{"compound": "Cl diffusion along the Σ19 (116)[1-10] symmetric tilt grain boundary in bcc Mo", "method": "r²SCAN", "remark": "this method missed its lab check", "activation energy for migration of the Cl interstitial or interstitialcy along [11̄0] [eV]": 1.26, "activation energy for migration of the Cl interstitial or interstitialcy along [331̄] [eV]": 3.27}